Computed values

Crystal; System; Theory; net unpaired spin inside the atomic Voronoi polyhedron [electrons]; Atomic d spin population ρ_d (PAW sphere) [electrons]
baddeleyite-type hafnium oxide; ruthenium in an interstitial position (Ruᵢ), charge +1, spin 1/2, about Ci symmetry, nucleus: Hf with 7 O at 2.03 to 2.28 Å, 4.72 Å from the atom with the most spin, mean of 2 alike; hybrid DFT (HSE06); 0.006; 0.006